DFT results

r2SCAN meta-GGA run on SiC (space group P63mc, hexagonal), Ge substituting for Si at the C-core basal-plane 30° Shockley partial, 4H polytype, Burgers vector 1/3⟨1-100⟩, line along ⟨11-20⟩, glide plane (0001), core structure: glide set, with its core atoms paired along the line, one defect per 12.3 Å of line finished: shortest bond length of Ge at the dislocation core in the 0 charge state = 1.98 angstrom, Löwdin charge on Ge at the dislocation core in charge state 0 = 0.83 e, lowest-energy site to core center distance (q = 0) = 1.5 angstrom, ΔV/V (Voronoi) of its most favorable site in the clean core (q = 0) = 11.6 %
r2SCAN meta-GGA run on Si (space group Fd-3m, cubic), Si-site Ge impurity at the 90-degree Shockley partial dislocation, Burgers vector 1/6⟨112⟩, line along ⟨110⟩, glide plane (111), core structure: glide set, with the single-period reconstruction, one defect per 15.4 Å of line finished: d_min(Ge–X) in bulk, X = any neighboring atom, charge state 0 = 2.39 angstrom, Löwdin atomic charge on Ge in the bulk (q = 0) = -0.08 e, defect-induced volume change upon relaxation in the bulk, charge 0 = 2.2 Å^3